Crystal, System, Functional, Remark, Result
α-quartz SiO2(0001) with 9.7 geminal silanols per nm², "etch step (*O)2SiF2 + HCl(g) + H2O(g) → (*O)SiClF2 + *OH + H2O(g) (HCl breaking the Si-O back bond, with H2O as the proton's relay), 1.44 nm² cell", transition-state theory on RPBE//r2SCAN+rVV10, r2SCAN+rVV10 missed its lab check on barriers; a higher saddle may lie on the way; a proton is already shared or passed in the adsorbed state; the saddle covers only a later part of the step, log10 of the rate constant in s⁻¹ for reaction from the adsorbed state at 25 °C -25.0; log10 of the rate constant in s⁻¹ for reaction from the adsorbed state at 250 °C -9.1
H-covered Ge(111) with one adatom bound to each topmost Ge, "etch step (*Ge)GeH2(OH) + HF(g) + H2O(g) → *GeH + GeH2F(OH)(g) + H2O(g) (HF breaking the last Ge-Ge back bond, with H2O as the proton's relay), 1.25 nm² cell", transition-state theory on HSE06-D3(BJ)//r2SCAN+rVV10, r2SCAN+rVV10 missed its lab check on barriers; this method's largest rise lies between other states, log10 of the rate constant in s⁻¹ for reaction from the adsorbed state at 25 °C -16.2; log10 of the rate constant in s⁻¹ for reaction from the adsorbed state at 250 °C -4.2; log10 of the rate constant in s⁻¹ for reaction from the adsorbed state at 600 °C 2.1
"OH/H-terminated Si(100)-(2×1), one OH and one H per dimer, with the OH groups all on one side of the row", "etch step (*Si)2(*SiH)Si(OH) + HF(g) + HF(g) → (*Si)2SiF(OH) + *SiH2 + HF(g) (HF breaking the Si-Si dimer bond, with a second HF as the proton's relay), 1.18 nm² cell", transition-state theory on ωB97M-V//r2SCAN+rVV10, "r2SCAN+rVV10 missed its lab check on barriers; a higher saddle may lie on the way; the surface is metastable, as it has a lower form", log10 of the rate constant (s⁻¹) from the adsorbed state at 25 °C -20.1; log10 of the rate constant (s⁻¹) from the adsorbed state at 250 °C -5.6; log10 of the rate constant (s⁻¹) from the adsorbed state at 600 °C 2.2
β-Si3N4(0001) surface with 6.0 NH2 groups and 6.0 NH groups per nm², "etch step (*N)2(*NH)Sn(NH2) + HF(g) + H2O(g) → (*N)2(*NH)SnF + H2O(g) + NH3(g) (HF replacing NH2, with H2O as the proton's relay; Sn in place of the reacting Si atom), 1.50 nm² cell", transition-state theory on RPBE//r2SCAN+rVV10, r2SCAN+rVV10 missed its lab check on barriers; a proton is already shared or passed in the adsorbed state, log10 of the rate constant in s⁻¹ for reaction from the adsorbed state at 25 °C 7.7; log10 of the rate constant in s⁻¹ for reaction from the adsorbed state at 250 °C 9.7; log10 of the rate constant in s⁻¹ for reaction from the adsorbed state at 600 °C 10.8